DFT results

[DFT-r2SCAN] CaPtAs2O8 (C2/m), +2% biaxial strain in the (001) plane: static εr = 11
[WC] rhombohedral NaN3: formation energy from the elements = -0.3 eV/atom [lab value: formation enthalpy 21.71 kJ/mol (298 K)]